r²SCAN run on CaO [Fm-3m], (110) surface, 15.2 Å slab, with a stepped cut in a cell of 4.79 × 6.78 Å, for the O atom 1.58 Å below the outermost atom finished: net Bader charge = -1.51 e, minimum O-Ca distance = 2.245 Å
r²SCAN+rVV10 run on HfS2 [P-3m1, trigonal], (10-10) surface plane, 1T polytype, 15.7 Å slab, with a stepped cut in a cell of 3.63 × 11.75 Å, for the outermost S atom (remark: may depend on the slab's thickness) finished: net Bader charge = -0.99 e, minimum S-Hf distance = 2.406 Å
r²SCAN run on MgO [Fm-3m], (210) surface, 15.9 Å slab, with a stepped cut in a cell of 4.20 × 9.38 Å, for the Mg atom 0.10 Å below the outermost atom finished: net Bader charge = 1.67 e, minimum Mg-O distance = 1.987 Å
r²SCAN run on HfSi2 [Cmcm, orthorhombic], (110) surface plane, C49 structure, axes c < a < b, 17.7 Å slab, cut between atomic planes 0.70 Å apart, with Si outermost on both sides, reconstructed in a cell of 3.64 × 15.05 Å, on one of the slab's two faces, for the Hf atom 0.76 Å below the outermost atom (remark: r2SCAN probably overstates the clean faces' magnetism; may depend on the slab's thickness; the slab may have begun to change phase, so it may depend on the thickness) finished: net Bader charge = 1.23 e, minimum Hf-Si distance = 2.609 Å, local magnetic moment = 0.27 μ_B
r²SCAN run on TaN [Fm-3m, cubic], (110) surface plane, 15.5 Å slab, a cut that shares one atomic plane's atoms between the two sides, with N outermost on one side and Ta on the other, reconstructed in a cell of 3.11 × 8.79 Å, on the side cut with N outermost, for the Ta atom 0.99 Å below the outermost atom (remark: in r2SCAN the structure is unstable, or nearly so, even before it's strained; may depend on the slab's thickness; r2SCAN probably overstates the clean faces' magnetism; the clean faces are a reconstruction, which may need heat to form; the slab may have begun to change phase, so it may depend on the thickness; the slab has begun to turn into another phase) finished: net Bader charge = 2.32 e, minimum Ta-N distance = 1.888 Å
r²SCAN run on InP [F-43m], (111) surface, 20.5 Å slab, with a stepped cut in a cell of 8.35 × 8.35 Å at 60°, on one of the slab's two faces, for the P atom 0.06 Å below the outermost atom (remark: may depend on the slab's thickness) finished: net Bader charge = -0.76 e, minimum P-In distance = 2.498 Å
r²SCAN run on SrO [Fm-3m, cubic], (211) surface plane, 15.8 Å slab, with a stepped cut in a cell of 7.30 × 8.94 Å, for the O atom 0.13 Å below the outermost atom (remark: may depend on the slab's thickness) finished: net Bader charge = -1.52 e, minimum O-Sr distance = 2.284 Å
r²SCAN run on BP [F-43m, cubic], (100) surface plane, 18.1 Å slab, cut between atomic planes 1.13 Å apart, with P outermost on one side and B on the other, reconstructed in a cell of 3.21 × 6.41 Å, on the side cut with P outermost, for the B atom 1.05 Å below the outermost atom (remark: may depend on the slab's thickness) finished: net Bader charge = 0.59 e, minimum B-P distance = 1.957 Å
r²SCAN run on HfO2 [Pca21, orthorhombic], (010) surface plane, polar orthorhombic structure, axes b < c < a, 20.1 Å slab, with a stepped cut in a cell of 5.24 × 10.10 Å, for the O atom 0.07 Å below the outermost atom finished: net Bader charge = -1.24 e, minimum O-Hf distance = 1.948 Å
r²SCAN run on C [Fd-3m, cubic], (311) surface plane, 18.2 Å slab, cut between atomic planes 0.80 Å apart, reconstructed in a cell of 4.36 × 5.03 Å at 107°, for the outermost C atom finished: net Bader charge = 0.04 e, shortest C-C distance, lower of its 2 distinct values = 1.363 Å, shortest C-C distance, higher of its 2 distinct values = 1.366 Å